crystal & space group & system & method & magnetic moment per atom [μB/atom] & experiment \\
\hline
BaMnPbBi & #44 & +2.4% uniaxial strain parallel to [001] & GGA-PBE & 0.0 & - \\
CaCu5-type LaCo$_{5}$ & #191 & - & GGA-PBE & 1.2 & saturation moment per atom = 1.18 μB (CaCu5 type) \\